monoclinic ZrO2 in P21/c, Tc on Zr's site, charge +1, spin 1, about C1 symmetry, nucleus: Zr with 7 O at 2.04 to 2.28 Å, 3.43 Å from the atom with the most spin by DD-PBE0 on HSE06 geometries (remark: hardly checked against measurements for such a metal; the isotropic part lacks core polarization) → axial hyperfine parameter b of ⁹¹Zr (defined by A∥ = a + 2b) -0.77 MHz
HfZrO4 in Pc, Sc on Hf's site next to a vacancy of O, polar orthorhombic phase, Hf and Zr in alternate (001) planes, charge 0, spin 1/2, on the O site with 2 Hf and 1 Zr at a mean 2.11 Å, about C1 symmetry, nucleus: Zr with 6 O at 2.02 to 2.22 Å, with the most spin by PBEsol on HSE06 geometries (remark: the isotropic part lacks core polarization) → axial hyperfine parameter b of ⁹¹Zr (defined by A∥ = a + 2b) -10.6 MHz
zirconium silicate (ZrSiO4) in I4_1/amd, F(O)-V(Zr) associate, charge 0, spin 1/2, about C1 symmetry, nucleus: Zr with 8 O at 1.98 to 2.41 Å, 2.41 Å from the atom with the most spin by PBEsol on HSE06 geometries (remark: this charge is never the stable one; the isotropic part lacks core polarization) → axial hyperfine parameter b of ⁹¹Zr (defined by A∥ = a + 2b) 0.34 MHz
monoclinic hafnium oxide in P2_1/c, Zr(Hf)-N(i) associate, charge 0, spin 1/2, about C1 symmetry, nucleus: Zr with 7 O at 2.05 to 2.32 Å and 1 N at 2.73 Å, part of the defect, 2.73 Å from the atom with the most spin by r2SCAN on HSE06 geometries (remark: this charge is never the stable one; the isotropic part lacks core polarization; in a test radical the isotropic part was over 25% off the all-electron value) → axial hyperfine parameter b of ⁹¹Zr (defined by A∥ = a + 2b) -0.65 MHz